Ni-doped Σ9 (114)[11̄0] symmetric tilt grain boundary of fcc Cu, solute on the Cu site 3.0 Å away from the interface plane, boundary area of 1.08 nm² per solute atom | r²SCAN (remark: this method missed its lab check) | segregation energy relative to a substitutional site in bulk Cu (negative = favorable segregation): 0.01 eV